We ran LDA+U on monoclinic LaNi₂O₅Y in Pm and found that its ΔE_mix vs. P42/m La₂Ni₂O₅ and P42/m Y₂Ni₂O₅ is 13.56 meV atom⁻¹.